{"formula": "gas-phase ion-pair formation e⁻ + Rh(acac)(C2H4)2 → Rh(acac)(C2H4)⁻ + C2H4⁺ + e⁻", "case": "acac: acetylacetonato", "xc": "PBE0-D3(BJ)//ωB97X-D3(BJ)", "remark": "not checked against measurements", "reaction threshold energy from thermochemistry at 0 K [eV]": 10.96}